Computed values

According to HSE06+D3(BJ), C14H8AuSb6O2 in P-1 (at a pressure of 3 GPa) has a N(E) within ~0.4 eV of E_F of 0.075 states/eV per atom.

At the rev-vdW-DF2 level, HIrS2 in Pmn21 shows a compression modulus of 48 GPa.

At the r²SCAN level, CdCr2VO6 in R3 (+1% uniaxial strain along [11-20]) shows a largest local spin magnetic moment μ_spin of 2.578 μ_B and a stress along the uniaxial loading direction (positive for tension) of 0.699 GPa.

At the PET-OMAD-S+D3(BJ) (machine-learned potential) level, ScSeCl in Pmmn shows a lowest Γ-point phonon frequency excluding acoustic modes (imaginary reported as negative) of 81.61 cm-1.

At the HSE12s level, ZrSi2 in P6422 shows a N(E) within ~0.2 eV of E_F of 0.328 states/eV per atom.

According to PBEsol, SrCu3InSe4 in Ama2 has a theoretical E_g of 0.38 eV.

At the r²SCAN level, HfSiGe2O8 in C2/m shows a crystallographic density D_x of 6.888 g/cm^3, a mean nearest-neighbour (NN) spacing of 1.844 Å, a unit-cell edge length a of 8.779 Å, a b-axis lattice constant of 5.895 Å, a c-axis lattice parameter of 4.472 Å and a β angle of the conventional unit cell of 91.65 °.

At the HSE06 level, In2Al4PSb5 in Cm ((001) in-plane biaxial strain of -3.6%) shows a unit-cell edge length a of 21.86 Å, a b-axis lattice constant of 4.217 Å, a c-axis lattice parameter of 7.692 Å, a crystallographic density D_x of 4.828 g/cm^3, a mean nearest-neighbour (NN) spacing of 2.554 Å and a shortest bond length from P to its first coordination sphere of 2.346 Å.

At the r²SCAN level, neptunium disilicide in C2/c ((001) in-plane biaxial strain of +1.5%) shows a magnetization M of 0.00 Bohr magnetons per atom.

According to r²SCAN, MoAu5 in Cmmm (lattice parameters set to MoRh5 values) has a N(E) within ~0.2 eV of E_F of 0.573 states/eV per atom, an electron spin polarization in an energy window around E_F of -10.22 %, a G_Hill of 81.11 GPa, a modulus of elasticity (Hill average) of 230.2 GPa, a largest local spin magnetic moment μ_spin of 1.344 μ_B and a ν_VRH of 0.419.

According to SevenNet-l3i5 (machine-learned potential), Mn2Zr2CSi2 in I4/mmm has a C44 of 34.97 GPa, a ν_VRH of 0.344, a longitudinal sound velocity v_l (polycrystalline) of 5.870 km s⁻¹, a transverse acoustic velocity v_T in polycrystalline form of 2.860 km s⁻¹ and a θ_D from the mean sound velocity of 394.2 K.

According to TM, Pb2MgSi2O7 in P-42_1m has an atomic volume of 14.1 A^3/atom.

At the r²SCAN level, ordered Cs0.5Rb0.5CuS0.5Se0.5 in Amm2 shows a ΔE_f of -0.87 eV atom⁻¹.

According to PBEsol, ordered Sn0.5Ge0.5S0.25Se0.75 in Cmmm has a ΔE_f of -0.31 eV atom⁻¹.

In experiments on AgTlTe2 (phase not stated), the formation enthalpy is -62.1 kJ/mol (298 K, EMF). At the HSE06 level, chalcopyrite AgTlTe2 shows a ΔE_f of -0.21 eV atom⁻¹.

At the HSE06 level, B4N2PSb in Cm ((100) plane strained biaxially by -3%, remaining dimensions unchanged) shows a theoretical E_g of 0.00 eV.

At the LDA level, Hg3GeO4 in P1 ((100) in-plane biaxial strain of +1.5%) (remark: doubtful) shows a hole eff. mass (directional harmonic avg.) of 1.198 mₑ.

At the LDA level, Sr2ZrO2Se2 in I4/mmm shows a C13 of 28.57 GPa, a C33 of 122.7 GPa, a C44 of 34.12 GPa, a ν_VRH of 0.242, a longitudinal sound velocity v_l (polycrystalline) of 5.351 km s⁻¹ and a transverse acoustic velocity v_T in polycrystalline form of 3.123 km s⁻¹.

According to PBEsol, ScGaF6 in R-3 has a G_Hill of 30.39 GPa, a modulus of elasticity (Hill average) of 56.11 GPa, a C11 of 52.69 GPa, a C12 of -28.57 GPa and a C13 of 13.59 GPa.

According to SevenNet-0 (machine-learned potential), BAl2N2As in P3m1 has a lowest Γ-point phonon frequency excluding acoustic modes (imaginary reported as negative) of 53.96 cm-1.

According to HSE06, Lu2C2N4O in C2/c has a shortest bond length from N to its first coordination sphere of 1.219 Å and a maximum first-shell bond length around nitrogen of 1.228 Å.

According to r²SCAN, Cu2NbVO6 in R3 (-3% uniaxial deformation along [0001]) (remark: doubtful) has an electron effective mass of 2.94 mₑ.

According to MS1, Y2MnNi4As3 in P-4m2 has a theoretical E_g of 0.00 eV.

According to r²SCAN, Sr2ReRhO6 in R-3 has a magnetization M of 0.20 Bohr magnetons per atom.

According to PBEsol, VFe8 in I4/mmm ((001) in-plane biaxial strain of +1.5%) (remark: doubtful) has a N(E) within ~0.2 eV of E_F of 0.694 states/eV per atom, an electron spin polarization in an energy window around E_F of 23.11 %, a largest local spin magnetic moment μ_spin of 2.216 μ_B, a strain energy E_s of 4.428 meV per atom and a half-trace of the in-plane stress tensor (compression negative) of 4.458 GPa.

According to optPBE-vdW, Si5CSn4 in R3m ((11-20) in-plane biaxial strain of -1%) has a N(E) within ~0.2 eV of E_F of 0.075 states/eV per atom.

According to HSE06, SrHOF in P63mc has a ΔE_f of -2.67 eV atom⁻¹.

According to MEAM (force field), VPt3 in Pm-3m ((001) in-plane biaxial strain of +3%) has a strain energy E_s of 30.48 meV per atom and a half-trace of the in-plane stress tensor (compression negative) of 13.76 GPa.

According to PET-OMat-S (machine-learned potential), Pd2Pt2Al in I4/mmm has a ΔE_f of -0.47 eV atom⁻¹.

At the rVV10 level, C7H8Te in P2_1 shows a hole eff. mass (directional harmonic avg.) of 2.244 mₑ.

At the r²SCAN level, HgSiSe in P2_1/m shows a ΔE_f of 0.07 eV atom⁻¹.

According to PBEsol, Ag3Zn2F7 in I4/mmm has a ΔE_f of -1.53 eV atom⁻¹.